With HSE06, we obtain for silver at the copper position in CsCuS₄ (space group P2₁2₁2₁) (doped with 12.5% silver) a computed widest gap near the Fermi level of 2.893 eV and a computed gap between filled and empty levels of 2.893 eV. Calculations on the (100) surface of Ni3Sb (space group I4/mmm) (7.3 Å film) with r2SCAN yield a surface energy of 1.86 J/m2.